First-principles data

| Compound | Symmetry | Case | Functional | Remark | Highest zone-center phonon [cm-1] |
|---|---|---|---|---|---|
| Pb2Au | I4/mcm | - | PET-MAD-S 1.6 (machine-learned potential) | without LO-TO splitting | 128 |
| Hf2S3Se | - | sheet, +3% uniaxial strain in its plane, at right angles to a shortest lattice vector | PET-OMat-S+D3(BJ) (machine-learned potential) | without LO-TO splitting | 312 |